ordered Si<sub>0.5</sub>Sn<sub>0.5</sub> (Fmmm), -0.8% (010) biaxial strain; GFN1-xTB (tight binding) (remark: doubtful: it relaxed to a cell whose proportions differ from the given one's by over 8%); energy relative to the unstrained structure 1.051 meV atom⁻¹; avg. in-plane stress (+ = tension) -0.599 GPa
thortveitite (scandium pyrosilicate) (C2/m); DD-r2SCANH; calculated minimum direct band gap 8.317 eV